Computed values

crystal	symmetry	system	method	remark	result
CoPtCu<sub>3</sub>Al<sub>3</sub>	P4mm	-	DFT-r2SCAN	-	net magnetization 0.09 μB per atom
Rb<sub>4</sub>PtAs<sub>2</sub>	R-3m	at 3 GPa	vdW-DF3-opt2	-	V/N 34.0 A^3/atom
C2H6Br5SeTa	Cmc21	-	r2SCAN+D3(BJ)	-	V/N 19.8 A^3/atom
Bi<sub>2</sub>Sb<sub>2</sub>Se<sub>3</sub>Te<sub>3</sub>	R3m	R3m order with 20% unlike pairs	HSE06+D3(BJ)	doubtful: it includes the strain energy of another functional's geometry	energy per atom referenced to the R-3m-ordered phase with 0% unlike pairs 3.457 meV per atom
Hg<sub>2</sub>Zn<sub>5</sub>Se<sub>7</sub>	I-4m2	-	vdW-DF-cx	-	V/N 25.1 A^3/atom
CdZn<sub>2</sub>Se<sub>2</sub>Te	P3m1	on the lattice of MgZn2Se2Te	DFT-r2SCAN	-	CBM effective mass 0.11 m_0
C<sub>6</sub>H<sub>5</sub>N<sub>3</sub>OS	P2<sub>1</sub>	at 2 GPa	rVV10	-	lowest optical phonon frequency at Γ (imaginary shown as negative) 44.67 cm⁻¹
Ti<sub>2</sub>I<sub>5</sub>Br	Amm2	+1% biaxial strain in the (001) plane	PBEsol+DMFT	-	long-time d-shell moment in the paramagnet (maximum over sites) 0.710 Bohr magnetons; largest instantaneous d-shell magnetic moment 1.550 Bohr magnetons; quasiparticle mass renormalization 1.834